Calculated properties

beta-silver orthovanadate by r2SCAN+U -> net magnetic moment 0.00 μB/atom
BeMn2As2 (P42/nmc, No. 137) by r2SCAN+rVV10 -> net magnetic moment 0.00 μB/atom
caesium tetrafluoroaluminate (P-62m, No. 189) by r2SCAN -> net magnetic moment 0.00 μB/atom
Nb6Hf3Se (Cmcm, No. 63) by r2SCAN -> net magnetic moment 0.00 μB/atom
NbTe2 (P63/mmc) by r2SCAN+rVV10 -> net magnetic moment 0.11 μB/atom
GaTi4CN2 (P63/mmc, No. 194) by r2SCAN -> net magnetic moment 0.00 μB/atom
GdRbS2 (R-3m, No. 166) by r2SCAN+rVV10 -> net magnetic moment 0.00 μB/atom
rubidium dibromoiodate (Pa-3, No. 205) by r2SCAN+rVV10 -> net magnetic moment 0.00 μB/atom
AuYO2 (P63/mmc, No. 194) by HSE06 -> net magnetic moment 0.00 μB/atom
PbV3O6(PO4) (P1) by r2SCAN+U (remark: the magnetic order is undecided) -> net magnetic moment 0.13 μB/atom
SrMg2Br6 (P-31m) by r2SCAN+rVV10 -> net magnetic moment 0.00 μB/atom
LiCsS (Cmce, No. 64) by r2SCAN+rVV10 -> net magnetic moment 0.00 μB/atom
Rh2As (P4/nmm, No. 129) by r2SCAN -> net magnetic moment 0.00 μB/atom
PaScCeO6 (Imm2, No. 44) by r2SCAN+U -> net magnetic moment 0.00 μB/atom
IrLi3O4 (Cmmm, No. 65) by r2SCAN -> net magnetic moment 0.00 μB/atom
BeNi3Mg2 (P63/mmc, No. 194) by r2SCAN -> net magnetic moment 0.00 μB/atom